DFT results

Sr2ScPaO6 (space group P2_1/c, #14) by r²SCAN -> r2SCAN band gap without spin-orbit coupling 3.82 eV